First-principles data

Y3MoC3 (Cmcm, No. 63), Vac_C^{×} (site 2 of 2), 28-atom supercell by r2SCAN => maximum atomic displacement in the host lattice 0.114 angstrom
PtSeTe (P-3m1, No. 164), Te_i^{×}, 24-atom supercell by r2SCAN+D3(BJ) => maximum atomic displacement in the host lattice 1.637 angstrom
Y6Bi2Sb3Te (C2/m, No. 12), Y_i^{×}, 36-atom supercell by r2SCAN => maximum atomic displacement in the host lattice 0.428 angstrom
BaUSi2O8 (Cmcm, No. 63), H_i^{×}, 24-atom supercell by PBEsol => maximum atomic displacement in the host lattice 0.105 angstrom
ZrTaV2Ge2 (P4mm), neutral Zr interstitial, 24-atom cell by r2SCAN => maximum atomic displacement in the host lattice 0.771 angstrom
Y8Te (P-62m, No. 189), Xe_i^{×}, 27-atom supercell by r2SCAN => maximum atomic displacement in the host lattice 0.491 angstrom
RbLiBr2 (Immm, No. 71), Li_i^{×}, 40-atom supercell by r2SCAN => maximum atomic displacement in the host lattice 0.240 angstrom
NbV2 (Fd-3m, No. 227), H_i^{×}, 24-atom supercell by r2SCAN => maximum atomic displacement in the host lattice 0.060 angstrom
Ag6GaAl (P4/mmm, No. 123), O_i^{×}, 32-atom supercell by r2SCAN => maximum atomic displacement in the host lattice 0.503 angstrom
SrPt3P (C2/m, No. 12), Ar_i^{×}, 30-atom supercell by r2SCAN => maximum atomic displacement in the host lattice 0.646 angstrom
ZrFe3Ge2 (P63/mmc), neutral Fe interstitial, 36-atom cell by r2SCAN => maximum atomic displacement in the host lattice 0.243 angstrom
Zr2NiAl8 (P4/mmm, No. 123), Zr_i^{×}, 44-atom supercell by r2SCAN => maximum atomic displacement in the host lattice 0.663 angstrom
Be2CdHgTe4 (I-4, No. 82), Vac_Te^{×}, 40-atom supercell by r2SCAN => maximum atomic displacement in the host lattice 1.678 angstrom
CsSrBr3 (R-3), neutral Xe interstitial, 30-atom cell by r2SCAN => maximum atomic displacement in the host lattice 0.403 angstrom
Y4ZnGa3 (Pmm2, No. 25), Vac_Ga^{×} (site 1 of 3), 32-atom supercell by r2SCAN => maximum atomic displacement in the host lattice 0.091 angstrom
Ba2ZnN2 (I4/mmm, No. 139), O_i^{×}, 25-atom supercell by r2SCAN => maximum atomic displacement in the host lattice 0.213 angstrom
BaAuAgGe2 (I-4m2, No. 119), Au_i^{×}, 25-atom supercell by r2SCAN => maximum atomic displacement in the host lattice 0.481 angstrom
Ca4BiTe2I (I4/mmm, No. 139), H_i^{×}, 32-atom supercell by PBEsol => maximum atomic displacement in the host lattice 0.252 angstrom
PdAu14In (Amm2, No. 38), H_i^{×}, 32-atom supercell by r2SCAN => maximum atomic displacement in the host lattice 0.150 angstrom
TiV5Sn2 (P-4m2), neutral V vacancy (next to 2 Ti), 32-atom cell by r2SCAN => maximum atomic displacement in the host lattice 0.148 angstrom
In3Ga3AsSb5 (Cm), neutral Ga interstitial, 36-atom cell by r2SCAN => maximum atomic displacement in the host lattice 0.108 angstrom
CuAl4 (I4/mmm, No. 139), O_i^{×}, 25-atom supercell by r2SCAN => maximum atomic displacement in the host lattice 0.146 angstrom
hcp Mg (P63/mmc), neutral H interstitial, 36-atom cell by r2SCAN => maximum atomic displacement in the host lattice 0.075 angstrom
GaAlAs2 (Pm), neutral As interstitial, 48-atom cell by r2SCAN => maximum atomic displacement in the host lattice 1.264 angstrom
Pd7Cu3 (C2/m, No. 12), H_i^{×}, 30-atom supercell by r2SCAN => maximum atomic displacement in the host lattice 0.030 angstrom
YTlGeBr6 (P312, No. 149), Br_i^{×}, 27-atom supercell by HSE06 => maximum atomic displacement in the host lattice 1.386 angstrom
ScMoO4F (C2/m, No. 12), F_i^{×}, 28-atom supercell by HSE06 => maximum atomic displacement in the host lattice 0.460 angstrom
Sc2TiMnSi2 (P-4m2), neutral H interstitial, 24-atom cell by PBEsol => maximum atomic displacement in the host lattice 0.070 angstrom
Cs2MoF6 (P-3m1), neutral H interstitial, 27-atom cell by r2SCAN => maximum atomic displacement in the host lattice 0.613 angstrom
Ca6ZrSe8 (Fm-3m, No. 225), Ca_i^{×}, 30-atom supercell by r2SCAN => maximum atomic displacement in the host lattice 0.151 angstrom
Co2NiAgAl4 (Cmmm, No. 65), Ag_Al^{×}, 32-atom supercell by r2SCAN => maximum atomic displacement in the host lattice 0.219 angstrom
AcScTeO6 (P312, No. 149), Sc_i^{×}, 27-atom supercell by r2SCAN => maximum atomic displacement in the host lattice 0.626 angstrom